aqueous species Pt(C3H4N2)2(H2O)2²⁺, square planar, singlet, ligand bound by 2 ring N, protonated at ring N ×2; ligand, in any protonation state: imidazole
functional: B3LYP-D4/C-PCM with no outer waters
O-H bond length of the most positive H: 0.974 Å
zero-point energy: 523.8 kJ/mol
coordination number of Pt: 4

[Sc(NO3)(OH)(H2O)4]⁺ in aqueous solution, distorted pentagonal bipyramidal, singlet, ligand bound by 2 O; ligand, in any protonation state: nitrate
functional: B3LYP-D4/C-PCM with no outer waters
O-H bond length of the most positive H: 0.971 Å
zero-point energy: 327.2 kJ/mol
coordination number of Sc: 7

aqueous species V(C2H5NO2)(OH)(H2O)4²⁺, octahedral, triplet, ligand bound by 1 carboxyl O, protonated at amine N; ligand, in any protonation state: glycinate
functional: B3LYP-D4/C-PCM with no outer waters
O-H bond length of the most positive H: 0.972 Å
zero-point energy: 515.3 kJ/mol
coordination number of V: 6